First-principles data

At the r2SCAN level, tetragonal Ti₄In₃ (I4/mmm) shows a density of 6.64 g/cm³, a signed distance to the hull of all other phases (positive above) of 7 meV per atom, a cohesive energy Ec of 3.94 eV per atom and a total density of states (TDOS) at EF of 0.42 per eV per atom.

According to r2SCAN, cubic PrTl₃ (Pm-3m) has a density of 11.20 g/cm³, a signed distance to the hull of all other phases (positive above) of -63 meV per atom and a total density of states (TDOS) at EF of 0.47 per eV per atom.

According to HSE06, half-Heusler ErNiBi (F-43m) has a density of 11.10 g/cm³ and a signed distance to the hull of all other phases (positive above) of -134 meV per atom.

At the r2SCAN level, C15 LaNi₂ shows a density of 8.71 g/cm³, a signed distance to the hull of all other phases (positive above) of 25 meV per atom, a cohesive energy Ec of 4.66 eV per atom and a total density of states (TDOS) at EF of 0.50 per eV per atom.

At the r2SCAN+U level, tetragonal LiGdUF₈ (I-4) shows a density of 5.92 g/cm³ and a signed distance to the hull of all other phases (positive above) of 59 meV per atom.

At the r2SCAN+rVV10 level, orthorhombic Na₂CuP (Cmcm) shows a density of 3.05 g/cm³, a signed distance to the hull of all other phases (positive above) of -39 meV per atom and a cohesive energy Ec of 2.94 eV per atom.

At the r2SCAN level, Sr2Sn3O8 (P63mc) shows a density of 5.43 g/cm³, a signed distance to the hull of all other phases (positive above) of 126 meV per atom and a cohesive energy Ec of 4.99 eV per atom.

According to r2SCAN+rVV10, tetragonal SrCuTeF (P4/nmm) has a density of 6.09 g/cm³, a signed distance to the hull of all other phases (positive above) of 3 meV per atom and a cohesive energy Ec of 4.50 eV per atom.